Calculated properties

1. gallium phosphide, S–Mg defect pair (S_P–Mg_Ga), charge 0, atom: P with 3 Ga at 2.32 to 2.34 Å and 1 Mg at 2.45 Å, 2.5 Å from the defect: HSE06 ΔSCF on r2SCAN geometries (remark: such values missed their lab check, which had only other elements; one k-point can split like atoms by about 0.3 eV) P 2p core-level shift (CLS) referenced to the ideal bulk crystal -0.54 eV
2. zinc-blende InP (F-43m), Be on In's site next to Sn on In's site, charge 0, atom: P with 1 Be at 2.30 Å, 1 Sn at 2.54 Å and 2 In at 2.60 Å, 2.3 Å from the defect: r2SCAN ΔSCF (remark: such values missed their lab check, which had only other elements; one k-point can split like atoms by about 0.3 eV) P 2p core-level shift (CLS) referenced to the ideal bulk crystal 0.26 eV, P 2p BE shift due to initial-state effects, relative to the perfect lattice 0.26 eV, screening contribution to the P 2p binding-energy shift with respect to the pristine crystal 0.00 eV